Compound; Space group; Case; Method; Remark; Result
PbGeSi3; R3m; on the lattice of SnGeSi3; PET-OMat-S (machine-learned potential); -; lowest optical phonon at the zone centre (negative if imaginary) 23.08 cm⁻¹
Mo3Cr; Immm; -1% biaxial strain in the (001) plane; PBEsol; -; lowest optical phonon at the zone centre (negative if imaginary) 147.9 cm⁻¹
PdAu3; I4/mmm; -; N12; -; lowest optical phonon at the zone centre (negative if imaginary) 91.25 cm⁻¹
Ba2RuRhGe2; P-4m2; -; r2SCAN; doubtful: it relaxed to a cell whose proportions differ from the given one's by over 8%; lowest optical phonon at the zone centre (negative if imaginary) 62.64 cm⁻¹
Cu2HgSnS4; I-42m; -; LDA; -; lowest optical phonon at the zone centre (negative if imaginary) 43.56 cm⁻¹
ZnGa2GeN4; Pm; on the lattice of ZnAl2GeN4; r2SCAN; -; "lowest optical phonon at the zone centre (negative if imaginary) 124.9 cm⁻¹; mean electronic relative permittivity 5.451; long-wavelength refractive index (mean over directions) 2.335"
AlB4N5; Imm2; at 12 GPa; r2SCAN; -; "lowest optical phonon at the zone centre (negative if imaginary) 306.4 cm⁻¹; mean lattice thermal conductivity at 300 K 238.7 W/(m K); mean lattice thermal conductivity at 300 K with a single isotope of each element 274.6 W/(m K)"
ordered Cd0.25Hg0.75Te; R3m; at 1 GPa; PBEsol; -; lowest optical phonon at the zone centre (negative if imaginary) 17.30 cm⁻¹
CoAl2Si; P63/mmc; -; SevenNet-l3i5 (machine-learned potential); -; lowest optical phonon at the zone centre (negative if imaginary) 109.4 cm⁻¹
MgHg3S2Te2; Pm; +0.8% biaxial strain in the (001) plane; PBEsol; -; lowest optical phonon at the zone centre (negative if imaginary) 15.94 cm⁻¹
Y2PtAg; Amm2; -; HSEsol; -; lowest optical phonon at the zone centre (negative if imaginary) 79.68 cm⁻¹
Ga6Se5S; P3m1; +1.6% uniaxial strain along [1-100]; PET-OMAD-S+D3(BJ) (machine-learned potential); -; lowest optical phonon at the zone centre (negative if imaginary) 20.13 cm⁻¹
InGa2AlSb4; C2/m; -; r2SCAN; -; lowest optical phonon at the zone centre (negative if imaginary) 38.25 cm⁻¹
NiInCu2; I-4m2; on the lattice of NiAgCu2; r2SCAN; -; lowest optical phonon at the zone centre (negative if imaginary) 135.3 cm⁻¹
LaScNi2Sn2; P-3m1; at 2 GPa; PET-OMAD-S (machine-learned potential); -; lowest optical phonon at the zone centre (negative if imaginary) 79.30 cm⁻¹
KScO2; P6_3/mmc; on the lattice of KLuO2; r2SCAN; -; "lowest optical phonon at the zone centre (negative if imaginary) 60.91 cm⁻¹; mean electronic relative permittivity 3.601; long-wavelength refractive index (mean over directions) 1.897; birefringence (extraordinary less ordinary index) -0.200"